Simulation summary

According to r²SCAN (on a learned potential's structures, which DFT didn't relax again where its forces were small, with any size correction from that potential's own relaxations), SrNdAlO4 (space group Cmcm) (ion: H, by: interstitial, directions: 3) has a 3D migration barrier of interstitial H of 1.16 eV.